DFT results

orthorhombic ordered Hf$_{0.5}$Zr$_{0.25}$Ti$_{0.25}$Ir$_2$Zn (Imm2, no. 44) / TM (remark: doubtful: it includes the strain energy of another functional's geometry) / energy of mixing from HfTiIr4Zn2 and HfZrIr4Zn2 in the I-4m2 structure 3.536 meV/atom